{"formula": "VFeCu", "sg": "Cmcm, No. 63", "xc": "DFT (r2SCAN)", "L* value": 77, "CIE a*": 1, "CIELAB b*": 1, "CIE 1976 a,b chroma": 1}
{"formula": "Zr3InS", "sg": "Cmcm", "xc": "DFT (r2SCAN)", "L* value": 76, "CIE a*": 1, "CIELAB b*": 2, "CIE 1976 a,b chroma": 2}
{"formula": "ZrTa5Mo6", "sg": "Immm", "xc": "DFT (r2SCAN)", "L* value": 76, "CIE a*": 2, "CIELAB b*": 2, "CIE 1976 a,b chroma": 3}
{"formula": "Ca2CuAu3Sn4", "sg": "P-4m2, No. 115", "xc": "DFT (r2SCAN)", "L* value": 73, "CIE a*": -1, "CIELAB b*": -4, "CIE 1976 a,b chroma": 4}
{"formula": "Mg3Ga4Al2", "sg": "C2/m", "xc": "DFT (r2SCAN)", "L* value": 85, "CIE a*": -3, "CIELAB b*": -4, "CIE 1976 a,b chroma": 5}
{"formula": "ordered Mg0.25Zn1.75Ga3", "sg": "R-3, No. 148", "xc": "DFT (r2SCAN)", "L* value": 94, "CIE a*": 0.00, "CIELAB b*": 0.00, "CIE 1976 a,b chroma": 0.00}
{"formula": "BaPdBi3", "sg": "Pmn2_1, No. 31", "xc": "r²SCAN+rVV10", "L* value": 79, "CIE a*": 2, "CIELAB b*": 3, "CIE 1976 a,b chroma": 3}
{"formula": "Ca4Pd3Ge", "sg": "Pmm2, No. 25", "xc": "DFT (r2SCAN)", "L* value": 76, "CIE a*": -6, "CIELAB b*": 5, "CIE 1976 a,b chroma": 7}
{"formula": "MnPt4Al3", "sg": "R-3m, No. 166", "xc": "DFT (r2SCAN)", "L* value": 78, "CIE a*": 7, "CIELAB b*": 13, "CIE 1976 a,b chroma": 15}
{"formula": "Ho4Sb3", "sg": "I-43d, No. 220", "xc": "r²SCAN+rVV10", "L* value": 66, "CIE a*": 6, "CIELAB b*": -3, "CIE 1976 a,b chroma": 7}
{"formula": "MgMnPt2", "sg": "I4/mmm", "xc": "DFT (r2SCAN)", "L* value": 81, "CIE a*": 3, "CIELAB b*": -2, "CIE 1976 a,b chroma": 3}
{"formula": "Ti10GeSb6", "sg": "P-31m, No. 162", "xc": "DFT (r2SCAN)", "L* value": 75, "CIE a*": 0.00, "CIELAB b*": 8, "CIE 1976 a,b chroma": 8}
{"formula": "ScAg6Zn5", "sg": "Cmmm, No. 65", "xc": "DFT (r2SCAN)", "L* value": 87, "CIE a*": 1, "CIELAB b*": 2, "CIE 1976 a,b chroma": 2}
{"formula": "AgF", "sg": "P2_1/m, No. 11", "xc": "DFT (r2SCAN)", "L* value": 47, "CIE a*": 0.00, "CIELAB b*": 2, "CIE 1976 a,b chroma": 2}
{"formula": "BaSrCuSi3", "sg": "Fmmm, No. 69", "xc": "DFT (r2SCAN)", "L* value": 69, "CIE a*": -5, "CIELAB b*": -1, "CIE 1976 a,b chroma": 5}
{"formula": "CaAg3Al5", "sg": "Cmcm, No. 63", "xc": "DFT (r2SCAN)", "L* value": 84, "CIE a*": 1, "CIELAB b*": -1, "CIE 1976 a,b chroma": 1}
{"formula": "MgRhPt2", "sg": "P4/mmm, No. 123", "xc": "DFT (r2SCAN)", "L* value": 88, "CIE a*": 0.00, "CIELAB b*": 5, "CIE 1976 a,b chroma": 5}
{"formula": "BaZr2Se4", "sg": "Cmcm, No. 63", "xc": "r²SCAN+rVV10", "L* value": 60, "CIE a*": -1, "CIELAB b*": -1, "CIE 1976 a,b chroma": 1}
{"formula": "SmZnSn", "sg": "P6_3/mmc, No. 194", "xc": "DFT (r2SCAN)", "L* value": 76, "CIE a*": 5, "CIELAB b*": 0.00, "CIE 1976 a,b chroma": 5}
{"formula": "TaVRuAl", "sg": "F-43m, No. 216", "xc": "DFT (r2SCAN)", "L* value": 78, "CIE a*": 2, "CIELAB b*": -2, "CIE 1976 a,b chroma": 3}
{"formula": "SrMg7Zn5", "sg": "Imm2", "xc": "DFT (r2SCAN)", "L* value": 91, "CIE a*": 0.00, "CIELAB b*": 1, "CIE 1976 a,b chroma": 1}
{"formula": "HfMoCo4", "sg": "F-43m, No. 216", "xc": "DFT (r2SCAN)", "L* value": 81, "CIE a*": 3, "CIELAB b*": 0.00, "CIE 1976 a,b chroma": 3}
{"formula": "CrMnRhZn", "sg": "F-43m", "xc": "DFT (r2SCAN)", "L* value": 76, "CIE a*": 1, "CIELAB b*": 8, "CIE 1976 a,b chroma": 8}
{"formula": "PdAgZn3", "sg": "P2_1/m, No. 11", "xc": "DFT (r2SCAN)", "L* value": 90, "CIE a*": -5, "CIELAB b*": 18, "CIE 1976 a,b chroma": 18}